Computed values

polar dissociation of an isolated Ni(CO)₂(N₂) molecule to Ni(CO)₂⁻ and N₂⁺ by electron impact | r2SCAN-D4//ωB97X-D3(BJ) (remark: not checked against measurements; the double hybrid and the other functionals disagree) | thermochemical onset at 0 K: 15.66 eV
dissociative attachment (e + ScCl → Sc + Cl⁻, gas phase) | CCSD(T)//ωB97X-D3(BJ) (remark: not checked against measurements; a ground state's spin is unsure) | thermochemical onset at 0 K: 1.01 eV
gas-phase ion-pair formation e⁻ + Rh(NMe2)3 → Rh(NMe2)2⁺ + NMe2⁻ + e⁻ | r2SCAN-D4//ωB97X-D3(BJ) (remark: not checked against measurements; the double hybrid and the other functionals disagree; a ground state's spin is unsure) | thermochemical onset at 0 K: 8.63 eV
dissociative (e,2e) reaction of gas-phase SiFClBr leading to neutral SiClBr and the F⁺ ion | r2SCAN-D4//ωB97X-D3(BJ) (remark: not checked against measurements) | thermochemical onset at 0 K: 22.41 eV
gas-phase ion-pair formation e⁻ + SnCl3(OtBu) → SnCl3⁻ + OtBu⁺ (rearranged) + e⁻ | B2GP-PLYP-D3(BJ)//ωB97X-D3(BJ) (remark: not checked against measurements) | thermochemical onset at 0 K: 4.96 eV
gas-phase dissociative ionization e⁻ + Ir(acac) → Ir + acac⁺ (rearranged) + 2 e⁻, acac: acetylacetonato | B2GP-PLYP-D3(BJ)//ωB97X-D3(BJ) (remark: not checked against measurements; includes a large, rough spin-orbit shift) | thermochemical onset at 0 K: 11.69 eV
gas-phase dissociative electron attachment e⁻ + SnH2Ph → SnH2 + Ph⁻ | ωB97M-V//ωB97X-D3(BJ) (remark: not checked against measurements) | thermochemical onset at 0 K: 1.04 eV
gas-phase ion-pair dissociation e⁻ + H₃PO₄ → HOPO₂OH⁻ + H⁺ + e⁻, parent molecule: phosphoric acid | CCSD(T)//ωB97X-D3(BJ) (remark: not checked against measurements) | thermochemical onset at 0 K: 14.19 eV
the gas-phase dissociative ionization e⁻ + Te(NH2)(NEtMe) → Te(NEtMe)⁺ + NH2 + 2 e⁻ | ωB97M-V//ωB97X-D3(BJ) (remark: not checked against measurements; a ground state's spin is unsure; spin-contaminated) | thermochemical onset at 0 K: 9.62 eV
I atom elimination from TaO₂I upon gas-phase electron capture to leave the TaO₂⁻ anion | ωB97M-V//ωB97X-D3(BJ) (remark: not checked against measurements) | thermochemical onset at 0 K: 0.87 eV
gas-phase dissociative ionization e⁻ + CuCp(PF3) → Cu(PF3) + Cp⁺ + 2 e⁻ | ωB97M-V//ωB97X-D3(BJ) (remark: not checked against measurements) | thermochemical onset at 0 K: 12.17 eV
the gas-phase dissociative electron attachment e⁻ + BCl3(py) → BCl2(py)⁻ + Cl, py: pyridine | B2GP-PLYP-D3(BJ)//ωB97X-D3(BJ) (remark: not checked against measurements) | thermochemical onset at 0 K: 2.86 eV
gas-phase dissociative ionization e⁻ + Si(CH2Ph)(OMe)3 → Si(CH2Ph)(OMe)2⁺ + OCH3 + 2 e⁻ | B2GP-PLYP-D3(BJ)//ωB97X-D3(BJ) (remark: not checked against measurements) | thermochemical onset at 0 K: 10.96 eV
gas-phase dissociative electron attachment e⁻ + InMe(nBu) → InMe + nBu⁻ | B2GP-PLYP-D3(BJ)//ωB97X-D3(BJ) (remark: not checked against measurements) | thermochemical onset at 0 K: 0.98 eV
gas-phase dissociative electron attachment e⁻ + AlEtCl2 → AlCl2⁻ + C2H5 | r2SCAN-D4//ωB97X-D3(BJ) (remark: not checked against measurements) | thermochemical onset at 0 K: 0.94 eV
reaction TiF₄(PH₃)(g) + e⁻ → TiF₄⁺(g) + PH₃(g) + 2e⁻ | ωB97M-V//ωB97X-D3(BJ) (remark: not checked against measurements) | thermochemical onset at 0 K: 14.55 eV
gas-phase dissociative electron attachment e⁻ + SnMeBr2 → SnBr2⁻ + CH3 | CCSD(T)//ωB97X-D3(BJ) (remark: not checked against measurements) | thermochemical onset at 0 K: -0.75 eV
gas-phase dissociative electron attachment e⁻ + Si(NMe2)2(OMe) → Si(NMe2)(OMe) + NMe2⁻ | ωB97M-V//ωB97X-D3(BJ) (remark: not checked against measurements) | thermochemical onset at 0 K: 1.26 eV
the gas-phase dissociative ionization e⁻ + InFI2 → InI2 + F⁺ + 2 e⁻ | ωB97M-V//ωB97X-D3(BJ) (remark: not checked against measurements) | thermochemical onset at 0 K: 21.90 eV
electron-attachment-induced SH loss from gas-phase As(SH)₂ giving As(SH)⁻ | ωB97M-V//ωB97X-D3(BJ) (remark: not checked against measurements) | thermochemical onset at 0 K: 1.22 eV
SiHCl⁺ + F + 2e⁻ channel in electron ionization of gaseous SiHFCl | B2GP-PLYP-D3(BJ)//ωB97X-D3(BJ) (remark: not checked against measurements) | thermochemical onset at 0 K: 14.16 eV
the gas-phase dissociative electron attachment e⁻ + InHF → InH + F⁻ | PBE0-D3(BJ)//ωB97X-D3(BJ) (remark: not checked against measurements) | thermochemical onset at 0 K: 0.34 eV
gas-phase dissociative ionization e⁻ + InMeCl2 → InCl2 + CH3⁺ + 2 e⁻ | PBE0-D3(BJ)//ωB97X-D3(BJ) (remark: not checked against measurements) | thermochemical onset at 0 K: 12.56 eV
the gas-phase ion-pair formation e⁻ + PH(CF3) → P(CF3)⁺ (rearranged) + H⁻ + e⁻ | ωB97M-V//ωB97X-D3(BJ) (remark: not checked against measurements) | thermochemical onset at 0 K: 10.53 eV
dissociative (e,2e) reaction of gas-phase SiCl(SH) leading to neutral Si(SH) and the Cl⁺ ion | B2GP-PLYP-D3(BJ)//ωB97X-D3(BJ) (remark: not checked against measurements) | thermochemical onset at 0 K: 17.17 eV
the gas-phase dissociative ionization e⁻ + S(O)H2 → S(O)H + H⁺ + 2 e⁻ | CCSD(T)//ωB97X-D3(BJ) (remark: not checked against measurements) | thermochemical onset at 0 K: 16.01 eV
the gas-phase dissociative ionization e⁻ + SiFBrI → SiBrI + F⁺ + 2 e⁻ | r2SCAN-D4//ωB97X-D3(BJ) (remark: not checked against measurements) | thermochemical onset at 0 K: 22.42 eV
GaBr⁺ + I + 2e⁻ channel in electron ionization of gaseous GaBrI | PBE0-D3(BJ)//ωB97X-D3(BJ) (remark: not checked against measurements) | thermochemical onset at 0 K: 10.61 eV
the gas-phase dissociative ionization e⁻ + AlBr3(thf) → AlBr3⁺ + THF + 2 e⁻, thf: tetrahydrofuran | ωB97M-V//ωB97X-D3(BJ) (remark: not checked against measurements) | thermochemical onset at 0 K: 12.01 eV
gas-phase dissociative electron attachment e⁻ + MgCp(SMe) → Mg(SMe)⁻ + Cp | PBE0-D3(BJ)//ωB97X-D3(BJ) (remark: not checked against measurements) | thermochemical onset at 0 K: 2.11 eV
H atom elimination from CH₃CF₃ upon gas-phase electron capture to leave the CF₃CH₂⁻ anion, parent molecule: 1,1,1-trifluoroethane | PBE0-D3(BJ)//ωB97X-D3(BJ) (remark: not checked against measurements) | thermochemical onset at 0 K: 3.03 eV
gas-phase dissociative ionization e⁻ + MeSH → CH3⁺ + SH + 2 e⁻, parent molecule: methanethiol | ωB97M-V//ωB97X-D3(BJ) (remark: not checked against measurements) | thermochemical onset at 0 K: 12.90 eV